Calculated properties

When gaseous Cr(CO)4(N2) (name: tetracarbonyl(dinitrogen)chromium) is calculated with PBE0-D3(BJ)//ωB97X-D3(BJ) (remark: not checked against measurements), the vertical electron affinity EA_v is 1.74 eV, the EA_ad is 2.04 eV and the anion VDE is 2.23 eV.

We ran r²SCAN on the N$_\text{i}$–Si$_\text{C}$ complex in 4H-SiC (P6$_{3}$mc) (global-minimum configuration found for each charge state) (remark: the pair may not be bound; not checked against measurements) and found that its relaxation volume for q = -1, E$_{F}$ at the VBM is 26.3 Å³, its relaxation volume for q = -1, E$_{F}$ at the CBM is 25.9 Å³, its change in formation energy per unit tensile biaxial strain in the (001) plane for charge state -1 with the Fermi level at the valence band maximum is -707 meV/%, its minimum ∂E$_{form}$/∂ε over orientations, uniaxial tension along [100] with lateral relaxation, charge state -1, Fermi level at E$_{v}$ is -365 meV/% and its max. dE_f/dε over orientations (uniaxial stress ∥ [100], tensile ε > 0, q = -1, E$_{F}$ = E$_{VBM}$) is -211 meV/%.

When C$_\text{i}$ in vanadium nitride (V$_{2}$N) (P$\bar{3}$1m) (a further low-energy position, kick-out configuration with C in place of N and host N off its regular sites, C neighboring 6 V and lying 0.01 Å off the closest ideal N site) is calculated with r²SCAN (remark: rough, from a coarse k-mesh), the V$_{rel}$ is 5.1 Å³.

We ran HSE06-D3(BJ) on r2SCAN+rVV10 geometries on a ZrSSe (Se-Zr-S from the bottom) on GaSe bilayer in AbbA BaC stacking (bottom-up stacking notation, uppercase anions, strained into a commensurate 1×1 cell) (remark: not checked against measurements) and found that its electrostatic potential offset between vacuum plateaus (top minus bottom) is 56.0 mV.

We ran HSE on interstitial O near the interface of amorphous HfO2 on amorphous InGa3Zn2O8 (0.4 Å into the amorphous InGa3Zn2O8 from interface 2, bonded to 1 Ga + 1 Hf + 1 O at charge 0, bonded to 1 Ga + 2 Hf + 1 Zn at charge -2) (remark: one site in one model) and found that its total spin magnetic moment (q = 0) is 0.00 μ_B, its shortest bond length of the O atom, to O, charge state 0 is 1.457 Å and its IAO charge on the oxygen atom (q = 0) is -0.38 e.

We ran r²SCAN on O migration by the interstitial mechanism in diamond-cubic Ge (Fd-3m) (path: the lowest for long-range travel, charge 0) and found that its activation energy for migration is 2.01 eV.

We ran ωB97M-V/C-PCM//B3LYP-D4 on the aqueous reaction of water with the SiGe model cluster GeH$_{2}$(SiH$_{3}$)-OH that breaks the Ge–O bond (+3 explicit H2O, pure H2O, associative) (remark: this method missed its lab check; the change with temperature is unreliable) and found that its log₁₀(k$_{TST}$/s⁻¹) per bond (pure H₂O, 80 °C) is -4.3 and its log₁₀(k$_{TST}$/s⁻¹) per bond (pure H₂O, 160 °C) is -2.6.

We ran r²SCAN on a Zn atom (bonded to 3 O and 1 H; to 5 O without the defect; 1.72 Å from the defect) at an O vacancy holding one H (charge +1; as H on metal; the missing O was bonded to 1 Ga and 3 Zn; nearest metals Zn at 1.7 Å, Zn at 2.3 Å, Zn at 2.5 Å, Zn at 2.6 Å and Ga at 3.3 Å) in amorphous Ga-Zn oxide (Ga:Zn = 1:2) (remark: such values missed their lab check; a learned potential made the glass; includes a lasting rearrangement of the glass) and found that its C_Q(⁶⁷Zn) is 7.0 MHz and its asymmetry η$_{Q}$ of the quadrupole coupling tensor is 0.77.

When cyclo[CCCHCHCHCH] adsorbed on Ru/Si-terminated CsCl-type RuSi(110) precovered with 12.3 Si per nm² (in-plane cell area 0.97 nm²) is calculated with optB88-vdW//rev-vdW-DF2 (remark: the same calculation in rev-vdW-DF2 missed its lab check on clean surfaces), the formation energy ΔE$_{f}$ with respect to gaseous CH$_{4}$ and H$_{2}$ is 6.04 eV and the adsorption energy difference from the bare surface (positive if weaker) is -0.87 eV.

When an Sn atom inserted into amorphous SiOCN containing 11% H (most stable site in each amorphous cell, cell-averaged) is calculated with r²SCAN (remark: not checked against measurements; the glass is a bond-switching model), the trap level E$_{t}$ − E$_{v}$ (0/2+) is 1.32 eV.

When the reactant complex of the gas-phase oxygen transfer NbCp(CO)3 + N2O → NbOCp(CO)3 + N2 (spin multiplicity 1) is calculated with ωB97X-D3(BJ), the molar entropy at 298 K and 1 bar referenced to the isolated reactants is -159.2 J/(mol K), the r_Nb–N (extra reactant–reactant bond) is 2.17 Å, the Nb-N Mayer bond order (extra bond between the reactants) is 0.86 and the q$_{Hirshfeld}$ (first reactant fragment) is 0.68 e.

We ran HSE on Mn$_\text{Ga}$ in indium gallium zinc oxide (InGaZnO$_{4}$) (P2/m) (Ga and Zn ordered in rows, charge -1, spin 5/2, about Cs symmetry, nucleus: In with 6 O at 2.15 to 2.22 Å, 3.63 Å from the atom with the most spin, mean of 2 alike) and found that its indium-115 quadrupole coupling constant eQV_zz/h is 164 MHz, its asymmetry of the EFG tensor is 0.57, its Voronoi atomic spin population ρ is 0.002 electrons, its site-projected net spin of s character (PAW sphere) is 0.002 electrons and its PAW-sphere p spin population of the atom is 0.001 electrons.

We ran ωB97X-D3(BJ) on the transition state of the gas-phase abstraction Rh(C2H4)2(acac) + O → Rh(CH3C(O)CHC(CH2)O)(C2H4)2 + OH (triplet path; acac: acetylacetonate) and found that its modulus of the imaginary frequency ω‡ is 1578 1/cm, its q$_{Hirshfeld}$ (first reactant fragment) is 0.13 e and its net spin population (α − β) on the first reactant moiety is 0.52.

When the O$_\text{i}$–H$_\text{i}$ complex in β-Ga$_{2}$O$_{3}$ (C2/m) (μ$_{tot}$(q = +2) = 1 μB, μ$_{tot}$(q = +1) = 0 μB) is calculated with HSE (remark: the pair isn't bound at some charges; such energies were too low in their lab check), the vertical luminescence energy for conduction-band electron capture, initial defect charge +2 is 1.55 eV.

We ran ωB97M-V/SMD//B3LYP-D4 on the oxidation of the Ge–H bond in the SiGe cluster model GeH(SiH$_{3}$)$_{2}$–H by H$_{2}$SO$_{5}$ in aqueous solution (3 extra explicit H2O, preassociated etchant at 1 mol/L, concerted oxidation) (remark: this method missed its lab check; probably too high, as this functional overestimates saddles with a long O-O bond) and found that its electronic energy of the transition state relative to the separated reactants (Ge-O forms, H-O forms, Ge-H breaks, O-O breaks and H transfer) is 82.9 kJ/mol.

When a Cl atom (in Cl3Ti; bonded to Ti; one of 2 alike) of the adsorbed product of the step O-H* + TiCl4 → O-TiCl3* + HCl on hydroxylated SnO$_{2}$(110) surface of rutile carrying 4.7 terminal plus 4.7 bridging OH per nm² (adsorbate coverage of 0.78 per nm²) is calculated with r2SCAN ΔSCF on r2SCAN+rVV10 geometries (remark: not checked against measurements; the product may have lower forms), the Cl 2p3/2 core-level shift (CLS) from the line of Cl bound to Ti in gas-phase TiCl$_{4}$ is -2.79 eV, the Cl 2p3/2 BE shift, initial-state part (reference: Cl bonded to Ti in gas-phase TiCl$_{4}$) is -1.85 eV and the electronic relaxation part of the chlorine 2p3/2 XPS shift, referenced to Cl attached to Ti in TiCl$_{4}$ vapour is -0.94 eV.